molybdenum (Im$\bar{3}$m), H_i–P_Mo defect pair, 108-site supercell
functional: RPBE on rescaled r2SCAN geometries
remark: not checked against measurements; may not be converged with the k-mesh; only an order of magnitude, with no vibrational entropy
common logarithm of the equilibrium pair formation constant at 100 °C (pairs over the product of unbound solutes, each normalised per host atom, at infinite dilution): 1.8
common logarithm of the equilibrium pair formation constant at 400 °C (pairs over the product of unbound solutes, each normalised per host atom, at infinite dilution): 1.6

amorphous GeSe$_{2}$ network, reaction Ge-Se + HF → Ge-F + H-Se of one molecule with one Ge-Se bond, at one 2.41 Å bond picked as typical, with the attacked Ge bonded to 4 Se, and the leaving Se to 2 Ge at an angle of 103° to the bond
functional: r2SCAN+rVV10
remark: a learned potential made the glass; rough, as the saddle's unstable mode wasn't resolved; includes a lasting rearrangement of the glass; a higher saddle may lie on the way
zero-point energy correction to the transition-state energy relative to the free gas and the empty glass: -0.01 eV

reaction Hf(cyclo[CCHCHCHCH])(NH)* → Hf(cyclo[CCHCHCHCH])* + NH* on Hf/N-terminated HfN(100)
functional: rev-vdW-DF2
remark: this method missed its lab check
E$_{TS}$ − E$_{IS}$, with the adsorbed reactant as initial state: 2.35 eV

CuCl(110) surface, reaction Cu* + Cl* + Hacnac(g) → Cu vacancy + Cu(acnac)(g) + HCl(g) (acnac = 4-iminopent-2-en-2-olate) at a top Cu atom (originally bonded to 3 Cl), 1.60 nm² cell
functional: HSE06-D3(BJ)//r2SCAN+rVV10
remark: r2SCAN+rVV10 missed its lab check on which materials etch; the whole slab distorted, so it may not be the real surface
overall reaction energy per removed atom: 3.15 eV